Task: estimate the PBEsol result for a zinc atom occupying a silicon lattice site in HfNi2Si2 in I4/mmm (1 out of 10).
Answer: substitutional energy 1.7 eV

Q: What does PBEsol give for Si substituting for Sb in Zn2Sn2P3Sb in C2 (1 in 4)?
A: The substitutional energy is 0.8 eV.

Task: estimate the r2SCAN+rVV10 result for a bismuth atom occupying a selenium lattice site (next to 3 Mo) in NbMoS3Se in Cm (1 out of 6).
Answer: substitutional energy 2.0 eV

Q: What does r2SCAN+D3(BJ) give for Sb substituting for Hf in MgV2HfO6 in R3 (1 in 4) (remark: doubtful: it includes the strain energy of another functional's geometry)?
A: The substitutional energy is 7.1 eV.

Q: What does r2SCAN give for an antimony atom occupying a tellurium lattice site (site 3 of 4) in Mg3Zn5Se4Te4 in Pm (1 out of 8) (remark: doubtful)?
A: The substitutional energy is 1.9 eV.

Q: What does r2SCAN give for a cerium atom occupying a scandium lattice site in monoclinic wolframite ScNbO4 (1 out of 4)?
A: The substitutional energy is 0.7 eV.

Q: What does r2SCAN+rVV10 give for a platinum atom occupying a palladium lattice site (next to 6 Sn and 3 Y) in YPdSn in P31m (1 out of 9)?
A: The substitutional energy is -0.5 eV.

Q: What does BEEF-vdW give for a copper atom occupying a vanadium lattice site in normal spinel ZnV2O4 (1 out of 8) (remark: not the ground state; doubtful: it includes the strain energy of another functional's geometry)?
A: The substitutional energy is 3.1 eV.

Task: estimate the MACE-MPA-0 (machine-learned potential) result for a zinc atom occupying a copper lattice site in Ag2CuTaTe4 in P-42m (1 out of 4).
Answer: substitutional energy -0.2 eV

Task: estimate the r2SCAN result for Au substituting for Ag in HfPd6Ag in P4/mmm (1 in 4).
Answer: substitutional energy -0.2 eV

Task: estimate the PBEsol result for Fe substituting for Co in Ba2CoPtO6 in Fm-3m (1 in 4) (remark: not the ground state).
Answer: substitutional energy -1.5 eV

Task: estimate the MACE-MPA-0 (machine-learned potential) result for a tungsten atom occupying a gallium lattice site in chalcopyrite AgGaS2 (1 out of 10).
Answer: substitutional energy 2.4 eV

Task: estimate the PBEsol result for a phosphorus atom occupying a nitrogen lattice site in Ti6CN2 in P4_2/mnm (1 out of 8).
Answer: substitutional energy 3.1 eV

Task: estimate the rev-vdW-DF2 result for a cadmium atom occupying a calcium lattice site in CaCuBN in P4/nmm (1 out of 8) (remark: doubtful: it includes the strain energy of another functional's geometry).
Answer: substitutional energy 4.0 eV

Q: What does r2SCAN give for a tin atom occupying a lead lattice site in Y2Au2Pb in P4_2/mnm (1 out of 8)?
A: The substitutional energy is -0.2 eV.

Task: estimate the LDA result for a titanium atom occupying a zirconium lattice site in Zr2PdAl3 in R-3m (1 out of 8).
Answer: substitutional energy 0.5 eV